Simulation summary

When MgMnPt2 (Pmmm, orthorhombic) (external pressure of 4.5 GPa) is calculated with TASK, the mean density of states in a window of roughly ±0.4 eV centred on EF is 0.245 states/eV per atom and the max. atomic spin moment ms is 4.255 Bohr magnetons.

When ordered Sr0.5Ca0.5Sb2 (P-1, triclinic) is calculated with vdW-DF-cx, the V/N is 29.8 Å^3/atom.

When SnCd4Se2Te3 (R3m) is calculated with DFT-r2SCAN, the incompressibility is 57 GPa.

When ordered Al0.25Ga0.75Sb0.25As0.75 (Pm, monoclinic) is calculated with rMS-RPBEl, the ΔHf is -0.31 eV per atom.

We ran optB88-vdW on CsAgPbF6 (P312, trigonal) and found that its calculated min. direct gap is 1.084 eV.

When ordered LiMg0.5Zn0.5Sb (P-4m2, tetragonal) is calculated with DFT-r2SCAN, the calculated min. direct gap is 1.257 eV.

We ran DFT-PBEsol on MgZn3Ge2O8 (R-3m) and found that its average electron effective mass is 0.25 m_0.

We ran DFT-HSE06 on ordered Cd0.25Mg0.75Se0.5S0.25Te0.25 (Cm, monoclinic) and found that its calculated VBM–CBM gap is 2.50 eV.

We ran optB86b-vdW on PtSe2Br6 (P-1, triclinic) and found that its calculated VBM–CBM gap is 1.16 eV.

When NbNi4Ga (C2/m) (+2% biaxial strain in the (010) plane, other dimensions held) is calculated with DFT-r2SCAN, the mean nearest-neighbor separation is 2.553 Å, the smallest first-neighbour distance of nickel is 2.545 Å and the d_max from Ni to its first coordination shell is 2.779 Å.

We ran DFT-PBEsol on Cs2ZrBr5I (I4mm, tetragonal) (biaxial ε∥ = +1.6%, (100) plane) and found that its calculated VBM–CBM gap is 2.25 eV.

We ran DFT-PBEsol on AlIn3SnO8 (Cm, monoclinic) and found that its average electronic part of the relative permittivity is 4.144 and its long-wavelength refractive index n∞ averaged over polarisation directions is 2.036.

We ran rVV10 on RuAlCl6 (R-3m, rhombohedral) (uniaxial [0001] strain of -1%) (remark: not the ground state; doubtful: the run may have ended in a false, metastable or unconverged electronic or spin state) and found that its highest zone-center phonon frequency of the computed cell is 386.5 cm⁻¹.

We ran DFT-PBEsol on HfRhPt (P6_3/mmc, hexagonal) and found that its ΔHf is -0.92 eV per atom.

We ran r2SCAN+rVV10 on Ba2Ca4HfO8 (I4/mmm) and found that its ΔHf is -3.14 eV per atom.

We ran PET-OMat-S+D3(BJ) (machine-learned potential) on BaSr2Mg6N6 (P-31m) and found that its V/N is 14.8 Å^3/atom.

We ran MACE-MPA-0 (machine-learned potential) on Zr4Si2CN (P-3m1, trigonal) (biaxial ε∥ = -2.25%, (0001) plane) (remark: without LO-TO splitting) and found that its highest Γ-point phonon frequency is 457 cm⁻¹.

We ran DFT-HSE06 on ordered Mg0.25Cd0.5Hg0.25Te (P-42m, tetragonal) (external pressure of 2 GPa) and found that its V/N is 33.4 Å^3/atom.

When TaInS2 (P-6m2, hexagonal) (uniaxial [0001] strain of +2.4%) is calculated with DFT-PBEsol, the basal-plane resistivity scaling figure of merit (ρ0λ) is 18.61 10⁻¹⁶ Ω m², the out-of-plane (c-axis) ρλ product is 32.57 10⁻¹⁶ Ω m² and the uniaxial stress (tension positive) is 2.959 GPa.

When In2SbP (P-4m2) is calculated with DFT (LDA), the Voigt–Reuss–Hill shear modulus is 25.31 GPa, the VRH-averaged elastic modulus E is 65.99 GPa, the single-crystal elastic constant C11 is 95.23 GPa, the single-crystal elastic constant C12 is 28.64 GPa, the single-crystal elastic constant C13 is 44.29 GPa and the single-crystal elastic constant C33 is 79.65 GPa.

When LiTiNO (P-6m2, hexagonal) is calculated with MACE-MPA-0 (machine-learned potential), the incompressibility is 159 GPa.

When NaAlSe2 (P-3m1, trigonal) is calculated with DFT-HSE06 (remark: without LO-TO splitting), the highest Γ-point phonon frequency is 389 cm⁻¹.

We ran DFT (LDA) on MoTaSnSe6 (P3m1, trigonal) and found that its mean density of states in a window of roughly ±0.2 eV centred on EF is 0.366 states/eV per atom.

We ran optB88-vdW on SrHg2As2 (R-3m, rhombohedral) and found that its ΔHf is -0.32 eV per atom.